DFT results

ωB97M-V//r²SCAN+rVV10 predicts that the reaction N-H* + Ge2H6 → N-GeH3* + GeH4 on amorphous Si<sub>2</sub>N<sub>2</sub>O slab bearing NH<sub>2</sub> (1.7 nm⁻²), OH (3.4 nm⁻²) and NH (3.4 nm⁻²) (1.18 nm² surface unit cell) (remark: not checked against measurements; its edge-sharing tetrahedra may be unusually reactive; one patch of a glass that a learned potential made; the slab has a lower form) has a reaction energy (from the separated reactants to the adsorbed products) of -0.25 eV, a reaction energy (from the separated reactants to the separated products) of 0.11 eV and a desorption energy of the gaseous product of 0.36 eV. PBEsol ΔSCF on r²SCAN+rVV10 geometries gives a C atom (bonded to H and 2 C, and to 2 Ru of the surface; one of 2 alike) of intact adsorbed Pt(MeCp)Me3 on bare Ru(0001) slab (coverage 0.99 × 10¹⁴ cm⁻²) (remark: not checked against measurements; partly dissociated, with a bond stretched by over 18%; at best metastable, as a reacted form is lower) a core-level C 1s binding-energy shift (relative to C bonded to H, 2 C and Pt in gaseous Pt(MeCp)Me3, 1.43, 1.43 and 2.33 Å from its heavy neighbours, after adding the adsorbate-free surface's work function) of -0.24 eV. scalar-relativistic CCSD(T) predicts that an isolated neutral Cu–Ru atom pair (lowest state identified, atoms colliding head-on, vs. initial relative kinetic energy) (remark: not checked against measurements) has a distance of closest approach (at 1 eV) of 1.817 Å, a distance of closest approach (at 3 eV) of 1.710 Å, a distance of closest approach (at 300 eV) of 0.817 Å, a distance of closest approach (at 1000 eV) of 0.607 Å and a distance of closest approach (at 3000 eV) of 0.4339 Å. B2GP-PLYP-D3(BJ)//ωB97X-D3(BJ) predicts that the gas-phase dissociative ionization e⁻ + Ge(allyl)Cl3 → GeCl3 + allyl⁺ + 2 e⁻ (remark: not checked against measurements) has a thermochemical threshold energy at 0 K of 10.71 eV. r²SCAN gives oxygen interstitial (O_i) in amorphous Ga<sub>2</sub>O<sub>3</sub> (at a site where it relaxes in charge state 0 to a peroxide ion, with O–Ga bonds of 1.88 and 2.15 Å on one O and 1.98 and 2.08 Å on the other) (remark: a learned potential made the glass; not checked against measurements, and a related check on crystals missed; the RPA puts such levels lower in energy; one site in one model) a transition level below conduction band (0/-2) of 1.48 eV. binary-encounter-Bethe (BEB) theory on Hartree-Fock orbitals with an ωB97M-V threshold predicts that gaseous SnMe(OH) (name: hydroxo(methyl)tin) (remark: not checked against measurements) has a total electron-impact ionization cross section at 70 eV of 8.91 Å², a total electron-impact ionization cross section at 100 eV of 8.52 Å², a total electron-impact ionization cross section at 200 eV of 6.62 Å², a total electron-impact ionization cross section at 500 eV of 3.83 Å² and a total electron-impact ionization cross section at 1000 eV of 2.31 Å². r²SCAN gives W<sub>i</sub> migration in iridium(IV) oxide (P4<sub>2</sub>/mnm) a Bader charge of W (at the transition state) of 2.12 e, a magnetic moment of W (at the transition state) of 0.74 μB, a relaxation volume (at the transition state) of 17.0 Å³, a shortest W-O distance (at the transition state) of 1.98 Å and a shortest W-Ir distance (at the transition state) of 2.52 Å. HSE06 on r²SCAN geometries gives an O atom (neighbours Ga at 1.90 Å (which has 4 O), Ga at 1.90 Å (4 O), Ga at 1.95 Å (3 O); 2.99 Å from the defect) at an O vacancy (charge +1; the missing O was bonded to 2 Ga and 1 Zn; nearest metals Ga at 1.5 Å, Zn at 2.3 Å, Ga at 2.4 Å, Ga at 3.0 Å and Ga at 3.1 Å) in a-Ga-Zn-O (cation ratio Ga:Zn = 2:1) (remark: not checked against measurements; a learned potential made the glass; this form is never the stable one in HSE06) an isotropic ¹⁷O hyperfine coupling of -79.1 MHz, a principal ¹⁷O hyperfine value (smallest in size) of -68.5 MHz, a principal ¹⁷O hyperfine value (middle in size) of -69.2 MHz and a principal ¹⁷O hyperfine value (largest in size) of -99.8 MHz. r²SCAN+rVV10 gives the band of the symmetric N-H stretch of hydrogen-bonded NH2 bonded to Si (the higher in wavenumber of 2 such; 2 modes per cell) at the reacting site after the step N-MoF5* + NH3 → N-MoF4(NH2)* + HF (earlier: MoF6 binds at N-H and loses F as HF; one surface proton had also moved) on β-Si<sub>3</sub>N<sub>4</sub>(0001) functionalized with NH<sub>2</sub> at 6.0/nm² and NH at 6.0/nm² (1.5 nm² supercell) (remark: such values missed their lab check in r2SCAN+rVV10; the product may have lower forms) a harmonic wavenumber of the band's lowest mode of 3510 cm-1, a harmonic wavenumber of the band's highest mode of 3538 cm-1, a harmonic wavenumber (as seen by a field normal to the surface) of 3531 cm-1 and a harmonic wavenumber (as seen by a field parallel to the surface) of 3524 cm-1. B2GP-PLYP-D3(BJ)//ωB97X-D3(BJ) gives the gas-phase reaction e + AgCl(NH<sub>3</sub>) → Ag(NH<sub>3</sub>) + Cl⁺ + 2e (remark: not checked against measurements) a thermochemical threshold energy at 0 K of 17.04 eV. ωB97M-V//ωB97X-D3(BJ) predicts that the gas-phase dissociative ionization e⁻ + Te(iPr)F → Te(iPr) + F⁺ + 2 e⁻ (remark: not checked against measurements; a structure keeps a stray imaginary mode) has a thermochemical threshold energy at 0 K of 21.00 eV. optB88-vdW//rev-vdW-DF2 gives the reaction Rh(CH2CHCH)* → Rh* + CH2CHCH* on Si-terminated MnP-type RhSi(011) (axes b < a < c) (remark: the same calculation in rev-vdW-DF2 missed its lab check; DFT didn't follow the whole path) an activation barrier from the adsorbed reactant of 0.31 eV. ωB97M-V//ωB97X-D3(BJ) predicts that the gas-phase dissociative ionization e⁻ + ZrMeF → ZrMe + F⁺ + 2 e⁻ (remark: not checked against measurements; a ground state's spin is unsure) has a thermochemical threshold energy at 0 K of 24.08 eV. ωB97M-V/SMD//B3LYP-D4 gives silicon–hydrogen bond hydrolysis by liquid water for silicon modeled as a SiH(SiH<sub>3</sub>)<sub>2</sub>-H cluster (pure water, 3 explicit water molecules added, via the associative pathway) (remark: this method missed its lab check) a Gibbs energy barrier at 25 °C (largest rise from the reactants or any minimum reached first) of 127.8 kJ/mol and a log10 of the Eyring rate per bond in s⁻¹ (25 °C, in pure water) of -9.6. optB88-vdW//rev-vdW-DF2 gives AlH(CH<sub>3</sub>)<sub>2</sub>F* + TaF<sub>4</sub>* → Al(CH<sub>3</sub>)<sub>2</sub>F* + TaHF<sub>4</sub>* on Al<sub>3</sub>Ta(110) (Al termination) (remark: the same calculation in rev-vdW-DF2 missed its lab check; no saddle, as the path falls straight to the products) an energy of the proposed path's top above the separately adsorbed reactants of 0.48 eV. PBEsol on r²SCAN+rVV10 geometries gives perovskite SrHfO3 with 1 N for O and 1 F for O in 8 formula units (lowest arrangement found, stress-free, space group P1, pseudocubic axes a ≤ b ≤ c) (remark: this method missed its lab check) an optical permittivity along a of 4.42, an optical permittivity along b of 4.45 and an optical permittivity along c of 4.49. transition-state theory on HSE06-D3(BJ)//r²SCAN+rVV10 predicts that bis(ethylcyclopentadienyl)ruthenium adsorbed on a full inhibitor layer of CF3COOH (bound by CF3COOH + OH* → C2O2F3* + H2O; 3.4 per nm²), less one molecule per cell, on amorphous SiO<sub>2</sub> surface with an OH density of 4.1 nm⁻² (1.45 nm² surface unit cell) (remark: not checked against measurements; one patch of a glass that a learned potential made; the slab has a lower form; with estimated vibrations) has a Arrhenius activation energy of molecular desorption (250 °C) of 0.68 eV, a log10 of the rate constant of molecular desorption in s⁻¹ (150 °C) of 10.1, a log10 of the rate constant of molecular desorption in s⁻¹ (250 °C) of 11.7 and a log10 of the rate constant of molecular desorption in s⁻¹ (350 °C) of 12.7. transition-state theory on HSE06-D3(BJ)//r²SCAN+rVV10 gives the reaction C6H15OSi* + H* → C6H16OSi at a full inhibitor layer of butyl(dimethylamino)dimethylsilane (bound by SiMe2(nBu)(NMe2) + H* → SiC6H15* + C2H7N; 2.7 per nm²) on amorphous Al<sub>2</sub>O<sub>3</sub> surface with an OH density of 7.2 nm⁻² (1.11 nm² surface unit cell) (remark: r2SCAN+rVV10 missed its lab check on layers' densities and losses; one patch of a glass that a learned potential made; the slab has a lower form) a Arrhenius activation energy of the forward reaction (250 °C) of 0.37 eV, a log10 of the rate constant of the forward reaction in s⁻¹ (250 °C) of 9.3, a log10 of the reverse rate constant in s⁻¹ (250 °C) of 12.3, a Arrhenius activation energy of desorption of the gaseous product (250 °C) of 1.22 eV and a log10 of the rate constant of desorption of the gaseous product in s⁻¹ (250 °C) of 7.6. r²SCAN gives wurtzite AlN alloyed with Zn and Hf at 16.7% and 16.7% of the cation sites, respectively ((0001) thin film under +2% biaxial strain, one quasirandom Al<sub>32</sub>Zn<sub>8</sub>Hf<sub>8</sub>N<sub>48</sub> supercell) (remark: the same calculation in r2SCAN+rVV10 missed its lab check) an optical permittivity perpendicular to c of 5.06 and an optical permittivity along c of 5.29. rev-vdW-DF2//r²SCAN+rVV10 predicts that the etch step H(g) → H (on its neighbour Si), with the surface's Si-Si parted (the first reaction of H• near the Si-Si back bond of (*Si)2(*SiCl)SiCl) on Si(100)-(2×1) slab fully Cl-capped at the dimers, one Cl per dimer atom (surface unit cell of 1.18 nm²) (remark: not checked against measurements) has an adsorption energy before reaction (negative if bound) of -0.07 eV and a reaction energy (from the separated reactants to the product) of -1.11 eV. scalar-relativistic CCSD(T) gives an isolated pair of neutral Cu and Hg atoms (lowest electronic state found, classical scattering by the repulsive part of the potential, by centre-of-mass energy) (remark: not checked against measurements) a momentum-transfer cross section (at 100 eV) of 4.70 Å² and a momentum-transfer cross section (at 300 eV) of 3.00 Å². B2GP-PLYP-D3(BJ)//ωB97X-D3(BJ) gives the gas-phase ion-pair formation e⁻ + Co(CO)2(NO)(NCMe) → Co(CO)(NO)(NCMe)⁻ + CO⁺ + e⁻ (NCMe: acetonitrile) (remark: not checked against measurements) a thermochemical threshold energy at 0 K of 15.05 eV. scalar-relativistic r²SCAN predicts that an isolated neutral Sr–Tl atom pair (lowest state identified, atoms colliding head-on, vs. initial relative kinetic energy) (remark: not checked against measurements) has a distance of closest approach (at 300 eV) of 0.980 Å, a distance of closest approach (at 1000 eV) of 0.729 Å and a distance of closest approach (at 3000 eV) of 0.529 Å. r²SCAN gives an O atom (bonded to 2 In and 1 Ga; 2.78 Å from the defect) at an O vacancy holding one H (charge -1; as H on metal; the missing O was bonded to 3 In; nearest metals In at 1.7 Å, In at 2.1 Å, In at 2.3 Å, Ga at 3.0 Å and Zn at 3.1 Å) in amorphous In-Ga-Zn-O (In:Ga:Zn = 4:2:3) (remark: such values missed their lab check; a learned potential made the glass; it may ionize in a larger cell; metals trap two of the electrons, and in HSE06 such forms are almost never as stable as charge +1) a quadrupole coupling C_Q of ¹⁷O of 4.78 MHz and a field-gradient asymmetry η of 0.54.